Simulation summary

La2GaSi2 (space group C2/m) / DFT (r2SCAN) (remark: metallic, and in good metals electrons carry most of the heat) / B/G: 1.50 / longitudinal acoustic velocity: 4.95 km/s / transverse sound velocity: 2.94 km/s / average sound velocity: 3.26 km/s / ΘD: 335 K / amorphous limit of the lattice thermal conductivity: 0.72 W/(m K)
Ag2La8Ni (space group C2/m) / DFT (r2SCAN) (remark: metallic, and in good metals electrons carry most of the heat) / B/G: 2.87 / longitudinal acoustic velocity: 2.79 km/s / transverse sound velocity: 1.36 km/s / average sound velocity: 1.53 km/s / ΘD: 146 K / amorphous limit of the lattice thermal conductivity: 0.31 W/(m K)
Ba2Cu2Zn3 (space group C2/m) / DFT (r2SCAN) (remark: metallic, and in good metals electrons carry most of the heat) / B/G: 2.84 / longitudinal acoustic velocity: 3.31 km/s / transverse sound velocity: 1.62 km/s / average sound velocity: 1.82 km/s / ΘD: 191 K / amorphous limit of the lattice thermal conductivity: 0.45 W/(m K)
Ba4Nb2O12W (space group R3m) / DFT (r2SCAN) / B/G: 1.90 / longitudinal acoustic velocity: 5.43 km/s / transverse sound velocity: 3.02 km/s / average sound velocity: 3.36 km/s / ΘD: 412 K / amorphous limit of the lattice thermal conductivity: 1.1 W/(m K)
Ga4La2Pd3Sn (space group P-4m2) / DFT (r2SCAN) (remark: metallic, and in good metals electrons carry most of the heat) / B/G: 3.43 / longitudinal acoustic velocity: 4.11 km/s / transverse sound velocity: 1.88 km/s / average sound velocity: 2.12 km/s / ΘD: 231 K / amorphous limit of the lattice thermal conductivity: 0.59 W/(m K)
MgZr3Al (space group Cmcm) / DFT (r2SCAN) (remark: metallic, and in good metals electrons carry most of the heat) / B/G: 2.68 / longitudinal acoustic velocity: 5.02 km/s / transverse sound velocity: 2.51 km/s / average sound velocity: 2.81 km/s / ΘD: 301 K / amorphous limit of the lattice thermal conductivity: 0.72 W/(m K)
Se2TeY2 (space group Immm) / r2SCAN+rVV10 / B/G: 1.81 / longitudinal acoustic velocity: 3.95 km/s / transverse sound velocity: 2.23 km/s / average sound velocity: 2.48 km/s / ΘD: 233 K / amorphous limit of the lattice thermal conductivity: 0.47 W/(m K)
Ca2InO6V (space group P2_1/c) / DFT (r2SCAN) / B/G: 2.00 / longitudinal acoustic velocity: 7.62 km/s / transverse sound velocity: 4.18 km/s / average sound velocity: 4.66 km/s / ΘD: 611 K / amorphous limit of the lattice thermal conductivity: 1.7 W/(m K)
Au2CuGe (space group P4/mmm) / DFT (r2SCAN) (remark: metallic, and in good metals electrons carry most of the heat) / B/G: 5.65 / longitudinal acoustic velocity: 3.38 km/s / transverse sound velocity: 1.28 km/s / average sound velocity: 1.45 km/s / ΘD: 171 K / amorphous limit of the lattice thermal conductivity: 0.52 W/(m K)
CaIrMnP2 (space group I-4m2) / DFT (r2SCAN) (remark: metallic, and in good metals electrons carry most of the heat) / B/G: 1.66 / longitudinal acoustic velocity: 5.20 km/s / transverse sound velocity: 3.01 km/s / average sound velocity: 3.34 km/s / ΘD: 395 K / amorphous limit of the lattice thermal conductivity: 0.98 W/(m K)
LaMg5Pt2 (space group Immm) / DFT (r2SCAN) (remark: metallic, and in good metals electrons carry most of the heat) / B/G: 2.44 / longitudinal acoustic velocity: 4.06 km/s / transverse sound velocity: 2.09 km/s / average sound velocity: 2.34 km/s / ΘD: 249 K / amorphous limit of the lattice thermal conductivity: 0.59 W/(m K)
Lu15O24Sc (space group C2) / DFT (r2SCAN) / B/G: 2.19 / longitudinal acoustic velocity: 5.36 km/s / transverse sound velocity: 2.86 km/s / average sound velocity: 3.19 km/s / ΘD: 396 K / amorphous limit of the lattice thermal conductivity: 1.1 W/(m K)
Cu3V2F12·12H2O (space group P-1) / r2SCAN+U / B/G: 2.12 / longitudinal acoustic velocity: 4.54 km/s / transverse sound velocity: 2.44 km/s / average sound velocity: 2.73 km/s / ΘD: 397 K / amorphous limit of the lattice thermal conductivity: 1.3 W/(m K)
Sr4Ga2O7 (space group P21/c) / DFT (r2SCAN) / B/G: 1.92 / longitudinal acoustic velocity: 5.06 km/s / transverse sound velocity: 2.80 km/s / average sound velocity: 3.12 km/s / ΘD: 373 K / amorphous limit of the lattice thermal conductivity: 0.96 W/(m K)
Ca5SnTe6 (space group C2/m) / r2SCAN+rVV10 / B/G: 1.60 / longitudinal acoustic velocity: 4.08 km/s / transverse sound velocity: 2.38 km/s / average sound velocity: 2.64 km/s / ΘD: 247 K / amorphous limit of the lattice thermal conductivity: 0.49 W/(m K)
Al3Co2Mg (space group P4/mmm) / DFT (r2SCAN) (remark: metallic, and in good metals electrons carry most of the heat) / B/G: 1.74 / longitudinal acoustic velocity: 6.49 km/s / transverse sound velocity: 3.70 km/s / average sound velocity: 4.11 km/s / ΘD: 511 K / amorphous limit of the lattice thermal conductivity: 1.3 W/(m K)
In4Pt (space group P4/mmm) / DFT (r2SCAN) (remark: metallic, and in good metals electrons carry most of the heat) / B/G: 3.81 / longitudinal acoustic velocity: 3.23 km/s / transverse sound velocity: 1.42 km/s / average sound velocity: 1.61 km/s / ΘD: 164 K / amorphous limit of the lattice thermal conductivity: 0.40 W/(m K)
MnO8Pd3 (space group R-3m) / DFT (r2SCAN) / B/G: 1.84 / longitudinal acoustic velocity: 5.45 km/s / transverse sound velocity: 3.06 km/s / average sound velocity: 3.41 km/s / ΘD: 438 K / amorphous limit of the lattice thermal conductivity: 1.2 W/(m K)
PrS3Tm (space group P2_1/m) / DFT (r2SCAN) / B/G: 2.02 / longitudinal acoustic velocity: 4.84 km/s / transverse sound velocity: 2.64 km/s / average sound velocity: 2.95 km/s / ΘD: 309 K / amorphous limit of the lattice thermal conductivity: 0.70 W/(m K)
As4Ba4Sn (space group P4_2/nmc) / r2SCAN+rVV10 / B/G: 2.06 / longitudinal acoustic velocity: 3.58 km/s / transverse sound velocity: 1.94 km/s / average sound velocity: 2.17 km/s / ΘD: 197 K / amorphous limit of the lattice thermal conductivity: 0.39 W/(m K)
Co13Ga3 (space group Amm2) / DFT (r2SCAN) (remark: metallic, and in good metals electrons carry most of the heat) / B/G: 2.34 / longitudinal acoustic velocity: 5.71 km/s / transverse sound velocity: 2.98 km/s / average sound velocity: 3.33 km/s / ΘD: 441 K / amorphous limit of the lattice thermal conductivity: 1.3 W/(m K)
C4H6CuO6 (space group P21/c) / r2SCAN+rVV10 / B/G: 1.28 / longitudinal acoustic velocity: 3.87 km/s / transverse sound velocity: 2.39 km/s / average sound velocity: 2.64 km/s / ΘD: 381 K / amorphous limit of the lattice thermal conductivity: 1.1 W/(m K)
La2PtAl3 (space group P63/mmc) / DFT (r2SCAN) (remark: metallic, and in good metals electrons carry most of the heat) / B/G: 1.94 / longitudinal acoustic velocity: 4.44 km/s / transverse sound velocity: 2.46 km/s / average sound velocity: 2.74 km/s / ΘD: 294 K / amorphous limit of the lattice thermal conductivity: 0.68 W/(m K)
BaNi4O8 (space group R-3m) / r2SCAN+U / B/G: 2.14 / longitudinal acoustic velocity: 5.82 km/s / transverse sound velocity: 3.12 km/s / average sound velocity: 3.49 km/s / ΘD: 434 K / amorphous limit of the lattice thermal conductivity: 1.2 W/(m K)
Ca3Al2As4 (space group C2/c) / DFT (r2SCAN) / B/G: 1.60 / longitudinal acoustic velocity: 5.27 km/s / transverse sound velocity: 3.08 km/s / average sound velocity: 3.42 km/s / ΘD: 352 K / amorphous limit of the lattice thermal conductivity: 0.76 W/(m K)
Ca2Cu3Ga4In (space group P-4m2) / DFT (r2SCAN) (remark: metallic, and in good metals electrons carry most of the heat) / B/G: 2.24 / longitudinal acoustic velocity: 4.46 km/s / transverse sound velocity: 2.36 km/s / average sound velocity: 2.64 km/s / ΘD: 296 K / amorphous limit of the lattice thermal conductivity: 0.73 W/(m K)
Ba3Al2As4 (space group Pnma) / r2SCAN+rVV10 / B/G: 1.72 / longitudinal acoustic velocity: 3.94 km/s / transverse sound velocity: 2.26 km/s / average sound velocity: 2.51 km/s / ΘD: 243 K / amorphous limit of the lattice thermal conductivity: 0.50 W/(m K)
Al2Pd3Ti4 (space group C2/m) / DFT (r2SCAN) (remark: metallic, and in good metals electrons carry most of the heat) / B/G: 3.04 / longitudinal acoustic velocity: 5.50 km/s / transverse sound velocity: 2.63 km/s / average sound velocity: 2.96 km/s / ΘD: 354 K / amorphous limit of the lattice thermal conductivity: 0.96 W/(m K)
Cu3MgZn2 (space group P6_3/mmc) / DFT (r2SCAN) (remark: metallic, and in good metals electrons carry most of the heat) / B/G: 2.18 / longitudinal acoustic velocity: 4.81 km/s / transverse sound velocity: 2.57 km/s / average sound velocity: 2.87 km/s / ΘD: 358 K / amorphous limit of the lattice thermal conductivity: 0.97 W/(m K)
LaNiO4 (space group P-1) / r2SCAN+U / B/G: 2.46 / longitudinal acoustic velocity: 5.51 km/s / transverse sound velocity: 2.83 km/s / average sound velocity: 3.17 km/s / ΘD: 403 K / amorphous limit of the lattice thermal conductivity: 1.1 W/(m K)
SrPt4ZnSb (space group R-3) / DFT (r2SCAN) (remark: metallic, and in good metals electrons carry most of the heat) / B/G: 3.22 / longitudinal acoustic velocity: 3.93 km/s / transverse sound velocity: 1.84 km/s / average sound velocity: 2.07 km/s / ΘD: 233 K / amorphous limit of the lattice thermal conductivity: 0.60 W/(m K)
GaInSn2Sr3 (space group Imm2) / DFT (r2SCAN) (remark: metallic, and in good metals electrons carry most of the heat) / B/G: 1.46 / longitudinal acoustic velocity: 3.82 km/s / transverse sound velocity: 2.28 km/s / average sound velocity: 2.53 km/s / ΘD: 236 K / amorphous limit of the lattice thermal conductivity: 0.46 W/(m K)